First-principles data

r²SCAN predicts that H at an interstitial site in amorphous In-Ga-Zn oxide (In:Ga:Zn = 3:1:2 at. ratio) (charge 0, with H bonded to Zn at 1.90 Å, In at 2.08 Å, In at 2.44 Å, and 2.27 Å from the nearest O) (remark: a learned potential made the glass) has a Q_B(H) of -0.20 e.
r²SCAN gives an additional H atom in a-Ti37Al27C36 (in one cell, at the most stable site, with nearby atoms Ti 1.83, Ti 1.94, Ti 1.99 Å away) (remark: a learned potential made the glass) a partial charge on hydrogen from Bader analysis of -0.69 e, a rough estimate of the partial volume of hydrogen of 1.7 Å³ and a greatest distance moved by a host atom (one of the aluminum atoms) of 0.09 Å.
r²SCAN predicts that an O vacancy with one H inside, in amorphous GaZnO (cation ratio Ga:Zn = 1:2) (charge 0, with H bonded to Ga at 1.60 Å, and 2.73 Å from the nearest O) (remark: a learned potential made the glass) has a Q_B(H) of -0.44 e.
r²SCAN gives an O vacancy occupied by a single H atom in amorphous In-Ga-Zn-O (In:Ga:Zn = 5:1:3) (charge 0, with H bonded to Ga at 1.68 Å, In at 2.13 Å, and 2.74 Å from the nearest O) (remark: a learned potential made the glass) a Q_B(H) of -0.49 e.
r²SCAN gives an O vacancy occupied by a single H atom in amorphous In-Sn-Zn-O (In:Sn:Zn = 1:1:1) (charge 0, with H bonded to Zn at 1.79 Å, Sn at 2.08 Å, and 2.78 Å from the nearest O) (remark: a learned potential made the glass) a Q_B(H) of -0.44 e.
r²SCAN predicts that a H interstitial defect (H_i) in hexagonal MoC (space group P-6m2, #187) (most stable site, H next to 3 Mo and 6 C) has a q_Bader(H) of -0.33 e and a Bader atomic volume of hydrogen of 2.9 Å³.
r²SCAN gives an O vacancy with one H inside, in amorphous InZnO (cation ratio In:Zn = 1:2) (charge 0, with H bonded to Zn at 1.62 Å, Zn at 1.64 Å, and 2.60 Å from the nearest O) (remark: a learned potential made the glass) a Q_B(H) of -0.40 e.
r²SCAN gives cleavage fracture along a (111) sheet of H_i defects in cubic Cu (space group Fm-3m, #225) (4.52 H per nm² or 1 per 4 primitive cells of the plane, neutral cell, cut between atomic planes 2.06 Å apart, with H in the crystal before cleaving) a q_Bader(H) of -0.27 e, a d_min(H-Cu) of 1.826 Å and an expansion perpendicular to the sheet of 0.08 Å.
r²SCAN gives interstitial H in amorphous Ga-Zn oxide (Ga:Zn = 1:5) (charge 0, with H bonded to Zn at 1.71 Å, Zn at 1.75 Å, and 2.42 Å from the nearest O) (remark: a learned potential made the glass) a Q_B(H) of -0.25 e.
r²SCAN predicts that a H interstitial defect (H_i) in orthorhombic Ni2Si (space group Pnma, #62) (most stable site, H next to 5 Ni and 1 Si) has a q_Bader(H) of -0.24 e and a Bader atomic volume of hydrogen of 2.7 Å³.
r²SCAN gives V_O filled by one H in low-density amorphous InGaZnO4 (mass density 5.24 g/cm³) (charge 0, with H bonded to Zn at 1.62 Å, In at 2.23 Å, and 2.76 Å from the nearest O) (remark: a learned potential made the glass) a Q_B(H) of -0.45 e.
r²SCAN gives a H interstitial defect (H_i) in cubic Ir (space group Fm-3m, #225) (most stable site, H next to 6 Ir) a q_Bader(H) of 0.01 e and a Bader atomic volume of hydrogen of 2.0 Å³.
r²SCAN gives H at an interstitial site in amorphous In-Ga-Zn oxide (In:Ga:Zn = 2:3:1 at. ratio) (charge 0, with H bonded to Zn at 1.76 Å, and 2.26 Å from the nearest O) (remark: a learned potential made the glass) a Q_B(H) of -0.08 e.
r²SCAN gives one H atom captured by the Hf monovacancy in cubic HfC (space group Fm-3m, #225) (H next to 5 Hf, host C displaced off the lattice sites) a q_Bader(H) of -0.69 e and a Bader atomic volume of hydrogen of 8.4 Å³.
r²SCAN predicts that interstitial H in TiC (space group Fm-3m) (most stable site, H next to 1 C) has a q_Bader(H) of -0.19 e and a Bader atomic volume of hydrogen of 2.6 Å³.
r2SCAN (VASP) gives interstitial H at the coherent twin boundary on (111) in GaP (space group F-43m) (a rotation twin, charge +1) a net atomic charge of H from Bader analysis, lowest-energy site in the fault of -0.5 e, a closest hydrogen–phosphorus contact at the energetically preferred site inside the fault of 1.421 Å, a Bader charge of H far from the fault of -0.5 e and a shortest nearest-neighbour distance d(H–P) at a site remote from the fault of 1.419 Å.
r²SCAN predicts that an O vacancy occupied by a single H atom in amorphous In-Ga-Zn-O (In:Ga:Zn = 1:3:6) (charge 0, with H bonded to Zn at 1.56 Å, Zn at 1.75 Å, and 2.81 Å from the nearest O) (remark: a learned potential made the glass) has a Q_B(H) of -0.38 e.
r²SCAN predicts that one H atom captured by the Nb monovacancy in hexagonal NbN (space group P-6m2, #187) (H next to 2 Nb and 4 N) has a q_Bader(H) of -0.34 e and a Bader atomic volume of hydrogen of 4.6 Å³.
r²SCAN predicts that cleavage fracture along a (111) sheet of H_i defects in cubic Si (space group Fd-3m, #227) (15.61 H per nm² or 2 per primitive cell of the plane, neutral cell, cut between atomic planes 2.36 Å apart, with H on the relaxed surface after cleaving) has a q_Bader(H) of -0.63 e, a d_min(H-Si) of 1.493 Å and a height of hydrogen relative to the outermost substrate atom of 1.49 Å.
r²SCAN predicts that an O vacancy with one H inside, in amorphous GaZnO (cation ratio Ga:Zn = 2:1) (charge 0, with H bonded to Ga at 1.69 Å, Zn at 1.83 Å, and 2.58 Å from the nearest O) (remark: a learned potential made the glass) has a Q_B(H) of -0.43 e.
r²SCAN predicts that cleavage fracture along a (111) sheet of H_i defects in cubic Al (space group Fm-3m, #225) (1.61 H per nm² or 1 per 9 primitive cells of the plane, neutral cell, cut between atomic planes 2.30 Å apart, with H in the crystal before cleaving) has a q_Bader(H) of -1.20 e, a d_min(H-Al) of 1.836 Å and an expansion perpendicular to the sheet of 0.02 Å.
r²SCAN predicts that an O vacancy with one H inside, in amorphous InZnO (cation ratio In:Zn = 2:1) (charge 0, with H bonded to In at 1.87 Å, In at 2.11 Å, and 2.40 Å from the nearest O) (remark: a learned potential made the glass) has a Q_B(H) of -0.47 e.
r²SCAN gives H diffusing interstitially in hexagonal TaB2 (space group P6/mmm, #191) (at the highest saddle for diffusion in three dimensions, H next to 2 B) (remark: the real crystal is probably full of vacancies, unlike this ideal one) a q_Bader(H) of -0.80 e and a Bader atomic volume of hydrogen of 3.5 Å³.
r²SCAN predicts that an O vacancy occupied by a single H atom in amorphous In-Ga-Zn-O (In:Ga:Zn = 1:1:2) (charge 0, with H bonded to Zn at 1.64 Å, Zn at 1.84 Å, and 2.31 Å from the nearest O) (remark: a learned potential made the glass) has a Q_B(H) of -0.44 e.
r²SCAN gives an additional H atom in a-Ti35Al15N50 (in one cell, at the highest saddle of the easiest endless path, with nearby atoms N 1.28, Ti 1.88, Ti 1.92, Ti 2.02 Å away) (remark: a learned potential made the glass) a partial charge on hydrogen from Bader analysis of -0.07 e, a rough estimate of the partial volume of hydrogen of 2.1 Å³, a change in the cell's magnetic moment on adding H of -2.05 μB and a greatest distance moved by a host atom (one of the nitrogen atoms) of 0.22 Å.
rev-vdW-DF2 gives the TS geometry for migration of atomic hydrogen into Mo(110) (the most weakly bound atom of an adsorbed layer of 10.7 H atoms/nm² (6 per cell), with the others left on the surface, between its most stable site on the surface and that up to 2.15 Å deep) (remark: the saddle leads to a state with another adatom moved) a partial charge on H from Bader analysis of -0.47 e.
r²SCAN predicts that an additional H atom in a-MoN (in one cell, at the highest saddle of the easiest endless path, with nearby atoms N 1.63, Mo 1.76, Mo 1.95, Mo 2.18 Å away) (remark: a learned potential made the glass) has a partial charge on hydrogen from Bader analysis of -0.23 e, a rough estimate of the partial volume of hydrogen of 1.7 Å³ and a greatest distance moved by a host atom (one of the nitrogen atoms) of 0.16 Å.
r²SCAN gives an O vacancy with one H inside, in amorphous InGaO (cation ratio In:Ga = 1:5) (charge 0, with H bonded to Ga at 1.65 Å, In at 2.04 Å, and 2.53 Å from the nearest O) (remark: a learned potential made the glass) a Q_B(H) of -0.48 e.
r²SCAN gives an O vacancy with one H inside, in amorphous GaZnO (cation ratio Ga:Zn = 1:1) (charge 0, with H bonded to Ga at 1.60 Å, Ga at 2.02 Å, and 2.60 Å from the nearest O) (remark: a learned potential made the glass) a Q_B(H) of -0.45 e.
r²SCAN gives an O vacancy holding one H in amorphous In-Ga-Zn oxide (In:Ga:Zn = 3:2:1) (charge 0, with H bonded to Zn at 1.74 Å, Ga at 1.76 Å, and 2.54 Å from the nearest O) (remark: a learned potential made the glass) a Q_B(H) of -0.49 e.
PBEsol predicts that cleavage through a sheet of interstitial H in the (0001) plane of Co (space group P63/mmc) (38.25 H per nm² or 2 per primitive cell of the plane, neutral cell, cut between atomic planes 1.98 Å apart, with H on the relaxed surface after cleaving) has a q_Bader(H) of -0.22 e, a d_min(H-Co) of 1.689 Å, a height of hydrogen relative to the outermost substrate atom of 0.92 Å and an atomic magnetic moment of hydrogen of 0.02 μB.
r²SCAN gives interstitial H in TiSi2 (space group Fddd) (another low site, H next to 2 Si and 2 Ti, 1.50 Å from the nearest ideal Si site) a q_Bader(H) of -0.73 e and a Bader atomic volume of hydrogen of 4.7 Å³.